compound & case & theory & remark & result \\
\hline
bare Cu(111) & reaction Ru(tmm)(CO)3 → Ru(CO)3* + tmm* (Ru(tmm)(CO)3 = tricarbonyl(trimethylenemethane)ruthenium) at a full inhibitor layer of butyltrihydroxysilane (bound by Si(nBu)(OH)3 → SiC4H11O3* + ½ H2; 5.4 per nm²), 1.48 nm² cell, gas at 10 Pa & transition-state theory on optB88-vdW//r²SCAN+rVV10 & not checked against measurements; a surface atom is drawn up, over an unknown barrier; from a constrained structure, not a true saddle; its electronic state is in doubt; the reference layer relaxed to a lower form; with estimated vibrations & log10 k$_{fwd}$ (k$_{fwd}$ in s⁻¹, adsorbed reactant) at 250 °C -22.2 \\
a-HfO$_2$ with an OH site density of 6.7 sites/nm² & reaction SiMe3(NHSiMe3) → SiMe3* + NHSiMe3* (with one of the surface's OH pulled off it and onto the Si, so that the unit has no bond to the surface; SiMe3(NHSiMe3) = hexamethyldisilazane), 1.19 nm² cell, gas at 10 Pa & transition-state theory on rev-vdW-DF2//r²SCAN+rVV10 & this method missed its lab check on sticking probabilities; one patch of a glass that a learned potential made; with estimated vibrations & log10 k$_{fwd}$ (k$_{fwd}$ in s⁻¹, adsorbed reactant) at 250 °C -1.8 \\
amorphous InGaZnO4 with 6.9 OH per nm² & reaction O-H* + RuCp2 → O-Ru(C5H5)* + CpH (RuCp2 = bis(cyclopentadienyl)ruthenium), 1.16 nm² cell, gas at 10 Pa & transition-state theory on optB88-vdW//r²SCAN+rVV10 & r2SCAN+rVV10 missed its lab check on sticking probabilities; one patch of a glass that a learned potential made; the slab has a lower form; with estimated vibrations & log10 k$_{fwd}$ (k$_{fwd}$ in s⁻¹, adsorbed reactant) at 250 °C -4.6 \\
model SiOCH: methylated a-SiO$_2$, 2.8 Si-CH$_3$ nm⁻², 1.4 OH nm⁻² & reaction O-[C3H9Si]* + Si(NCO)4 → O-Si(NCO)3* + [C3H9Si]NCO at a full inhibitor layer of (dimethylamino)trimethylsilane (bound by SiMe3(NMe2) + H* → SiC3H9* + C2H7N; 0.7 per nm²), 1.45 nm² cell, gas at 10 Pa & transition-state theory on ωB97M-V//r²SCAN+rVV10 & not checked against measurements; one patch of a glass that a learned potential made; the slab may have a lower form; with estimated vibrations & log10 k$_{fwd}$ (k$_{fwd}$ in s⁻¹, adsorbed reactant) at 250 °C -10.5 \\
amorphous MoO3 with 4.1 OH per nm² (a model of molybdenum's native oxide) & reaction MoCl5 → MoCl4* + Cl* at a full inhibitor layer of bis(dimethylamino)dimethylsilane (bound by SiMe2(NMe2)2 + H* → SiC4H12N* + C2H7N; 2.0 per nm²), 1.46 nm² cell, gas at 10 Pa & transition-state theory on optB88-vdW//r²SCAN+rVV10 & not checked against measurements; a structure isn't fully relaxed; an unconfirmed saddle; one patch of a glass that a learned potential made; with estimated vibrations & log10 k$_{fwd}$ (k$_{fwd}$ in s⁻¹, adsorbed reactant) at 400 °C 13.0 \\
bare TiN(100) surface & reaction RuCpEt(CO)2 → Ru(C5H5)Et(CO)* + CO* (RuCpEt(CO)2 = dicarbonyl(cyclopentadienyl)(ethyl)ruthenium), 1.16 nm² cell, gas at 10 Pa & transition-state theory on optB88-vdW//r²SCAN+rVV10 & r2SCAN+rVV10 missed its lab check on sticking probabilities; with estimated vibrations & log10 k$_{fwd}$ (k$_{fwd}$ in s⁻¹, adsorbed reactant) at 250 °C 3.8 \\
Si$_{0.5}$Ge$_{0.5}$(100) with OH on the Si end and H on the Ge end of each dimer, placed on alternate sides of the row & reaction Ru(EtCp)2 → Ru(EtCp)* + EtCp* (with further changes of bonds, opening one of the surface's Si-Ge bonds; Ru(EtCp)2 = bis(ethylcyclopentadienyl)ruthenium), 1.22 nm² cell, gas at 10 Pa & transition-state theory on optB88-vdW//r²SCAN+rVV10 & r2SCAN+rVV10 missed its lab check on sticking probabilities; a higher saddle may lie on the way; one random arrangement of the alloy; with estimated vibrations & log10 k$_{fwd}$ (k$_{fwd}$ in s⁻¹, adsorbed reactant) at 250 °C -17.7 \\
clean Ru(0001) & reaction [C4H9S]* + Ru(acac)2(CO)2 → [C4H9S]Ru(acac)2(CO)* + CO (Ru(acac)2(CO)2 = bis(acetylacetonato)dicarbonylruthenium) at a full inhibitor layer of butanethiol (bound by BuSH → C4H9S* + ½ H2; 5.7 per nm²), less one molecule per cell,, 1.57 nm² cell, gas at 10 Pa & transition-state theory on rev-vdW-DF2//r²SCAN+rVV10 & not checked against measurements; from a constrained structure, not a true saddle; with estimated vibrations & log10 k$_{fwd}$ (k$_{fwd}$ in s⁻¹, adsorbed reactant) at 250 °C -36.4 \\
Si(100)-(2×1), with one NH2 and one H on each dimer, and every NH2 on the same side of the row & reaction N-H* + MoCl5 → N-MoCl4* + HCl at a full inhibitor layer of butanethiol (bound by BuSH + NH2* → C4H9S* + NH3; 3.4 per nm²), less one molecule per cell,, 1.18 nm² cell, gas at 10 Pa & transition-state theory on HSE06-D3(BJ)//r²SCAN+rVV10 & not checked against measurements; from a constrained structure, not a true saddle; the products lie above the transition state; with estimated vibrations & log10 k$_{fwd}$ (k$_{fwd}$ in s⁻¹, adsorbed reactant) at 400 °C 7.7 \\
β-Si3N4(0001) with 6.0 OH and 6.0 NH per nm², carrying the product of Ru(chd)(CO)3 → Ru(chd)(CO)2* + CO & reaction Ru(chd)(CO)2* + H2 → Ru(chd)(CO)(H2)* + CO, 1.50 nm² cell, gas at 10 Pa & transition-state theory on rev-vdW-DF2//r²SCAN+rVV10 & not checked against measurements; the reference surface relaxed to a lower form; the slab has a lower form; with estimated vibrations & log10 k$_{fwd}$ (k$_{fwd}$ in s⁻¹, adsorbed reactant) at 250 °C -5.1 \\
clean W(110) & reaction Hf(NMe2)4 → Hf(NMe2)3* + NMe2* (Hf(NMe2)4 = tetrakis(dimethylamido)hafnium) at a full inhibitor layer of 1-octanethiol (bound by OctSH → C8H17S* + ½ H2; 6.1 per nm²), 1.48 nm² cell, gas at 10 Pa & transition-state theory on optB88-vdW//r²SCAN+rVV10 & not checked against measurements; from a constrained structure, not a true saddle; the inhibitors move aside, over an unknown barrier; with estimated vibrations & log10 k$_{fwd}$ (k$_{fwd}$ in s⁻¹, adsorbed reactant) at 250 °C -145.9 \\
clean Ir(111) & reaction MoO2Cl2 → MoO2Cl* + Cl* at a full inhibitor layer of aniline (bound by aniline → aniline*; 1.3 per nm²), 1.59 nm² cell, gas at 10 Pa & transition-state theory on rev-vdW-DF2//r²SCAN+rVV10 & not checked against measurements; with estimated vibrations & log10 k$_{fwd}$ (k$_{fwd}$ in s⁻¹, adsorbed reactant) at 400 °C 12.8 \\
bare Pt(111) & reaction Hf(NMe2)4 → Hf(NMe2)3* + NMe2* (Hf(NMe2)4 = tetrakis(dimethylamido)hafnium) at a full inhibitor layer of acetic acid (bound by AcOH → C2H3O2* + ½ H2; 7.2 per nm²), 1.67 nm² cell, gas at 10 Pa & transition-state theory on optB88-vdW//r²SCAN+rVV10 & not checked against measurements; a surface atom is drawn up, over an unknown barrier; from a constrained structure, not a true saddle; the inhibitors move aside, over an unknown barrier; with estimated vibrations & log10 k$_{fwd}$ (k$_{fwd}$ in s⁻¹, adsorbed reactant) at 250 °C -13.7 \\
clean c-TaN(100), distorted & reaction hexyne → C6H9* + H* (by C-H scission, with the H going to the surface's N; hexyne = 3-hexyne), 1.54 nm² cell, gas at 10 Pa & transition-state theory on rev-vdW-DF2//r²SCAN+rVV10 & this method missed its lab check on sticking probabilities; a structure isn't fully relaxed; its electronic state is in doubt; the ideal slab's distortion is peculiar to this cell; with estimated vibrations & log10 k$_{fwd}$ (k$_{fwd}$ in s⁻¹, adsorbed reactant) at 250 °C -0.6 \\
a-Al$_2$O$_3$ with 7.2 F/nm² & reaction F* + Hf(NEtMe)4 → NEtMe* + HfF(NEtMe)3 (Hf(NEtMe)4 = tetrakis(ethylmethylamido)hafnium), 2.22 nm² cell, gas at 10 Pa & transition-state theory on rev-vdW-DF2//r²SCAN+rVV10 & this method missed its lab check on sticking probabilities; a lower path may exist; includes a rearrangement of the surface; one patch of a glass that a learned potential made; the saddle may be that of another motion; the slab has a lower form; with estimated vibrations & log10 k$_{fwd}$ (k$_{fwd}$ in s⁻¹, adsorbed reactant) at 250 °C -11.6 \\
Cu2O(100) with 5.6 bridging OH per nm² (a model of copper's native oxide), carrying the product of Mo(cht)(CO)3 → Mo(cht)(CO)2* + CO & reaction Mo(cht)(CO)2* + H2 → Mo(cht)(CO)(H2)* + CO, 1.43 nm² cell, gas at 10 Pa & transition-state theory on HSE06-D3(BJ)//r²SCAN+rVV10 & not checked against measurements; an unconfirmed saddle; the adsorbed and transition states count from slightly different forms of the surface; with estimated vibrations & log10 k$_{fwd}$ (k$_{fwd}$ in s⁻¹, adsorbed reactant) at 250 °C -3.9 \\
uncovered WC(0001) terminated by W & reaction Hf(NMe2)4 → Hf(NMe2)3* + NMe2* (Hf(NMe2)4 = tetrakis(dimethylamido)hafnium) at a full inhibitor layer of aniline (bound by aniline → C6H6N* + ½ H2; 3.4 per nm²), 0.88 nm² cell, gas at 10 Pa & transition-state theory on rev-vdW-DF2//r²SCAN+rVV10 & not checked against measurements; crowded by its periodic images; from a constrained structure, not a true saddle; the layer has a lower form; with estimated vibrations & log10 k$_{fwd}$ (k$_{fwd}$ in s⁻¹, adsorbed reactant) at 250 °C -54.3 \\